adsorbate-free Al (111) facet, surface Al atom (bonded to 3 Al, and to 2 Cl and W of the adsorbate; 1.4 Å above the adsorbate-free surface's top heavy atom; one of 2 alike) beside the adsorbed product of the step WCl4* → WCl3* + Cl* (earlier: WCl5 dissociates at its bond to Cl), areal coverage of 0.91 per square nanometer
functional: r2SCAN+rVV10
remark: the product may have lower forms
lower end of the Al–Al bond-length range: 2.62 Å
max. Al-Al bond distance: 3.01 Å
closest Al–Cl contact distance to the adsorbate: 2.25 Å
Al-Cl bond length to adsorbate (max): 2.39 Å
surface–adsorbate Al–W bond length: 2.60 Å